Computed values

* initially bare Si(100), with buckled dimers (p(2×2)), then modified (added HBr: 1.7 per nm²), recoil ejection of H from the surface, kick along the outward normal to the H atom, which has 1 H-Si bond to the surface and lies 0.64 Å below the highest atom, 1.18 nm² cell at 0 K, one trajectory after a recoil of 3.7 eV: r²SCAN molecular dynamics force pulling the H back (at 2.14 fs) 2.96 eV/Å, force pulling the H back (at 4.96 fs) 2.43 eV/Å, force pulling the H back (at 9.24 fs) 0.78 eV/Å, force pulling the H back (at 15.34 fs) 0.30 eV/Å
* initially clean Mo(110) surface with H at a coverage of 7.2 × 10¹⁴ cm⁻², recoil ejection of H from the surface, outermost H atom with 3 H-Mo bonds to the surface, 3.318 eV recoil along the outward surface normal, 0.84 nm² cell, 0 K, single trajectory: r²SCAN molecular dynamics force pulling the H back (at 2.19 fs) 1.67 eV/Å, force pulling the H back (at 4.73 fs) 2.00 eV/Å, force pulling the H back (at 7.45 fs) 1.77 eV/Å, force pulling the H back (at 12.22 fs) 0.65 eV/Å, force pulling the H back (at 19.29 fs) 0.26 eV/Å